DFT results

1. Y2ScHfAs4 [P2/m, no. 10]: r2SCAN real part of the dielectric constant at a wavelength of 633 nm 10, imaginary part of the dielectric constant at a wavelength of 633 nm 8.8
2. LaSnSb2 [C2221, no. 20]: r2SCAN+rVV10 real part of the dielectric constant at a wavelength of 633 nm 3.7, imaginary part of the dielectric constant at a wavelength of 633 nm 24